| formula | space group | theory | computed band gap in the presence of spin-orbit coupling [eV] |
|---|---|---|---|
| NbRuIrPt | Pmmm | DFT-r2SCAN | 0.00 |
| Zn$_{7}$CdSe$_{8}$ | F$\bar{4}$3m | DFT-HSE06 | 2.08 |